We ran r2SCAN meta-GGA on GB diffusion of Hf in the Σ5 (210)[001] symmetric tilt GB of fcc Rh (remark: this method missed its lab check) and found that its migration energy of the substitutional hafnium–rhodium vacancy complex along [1-20] is 2.15 eV and its Hf interstitial/interstitialcy migration energy, [001] direction is 1.67 eV.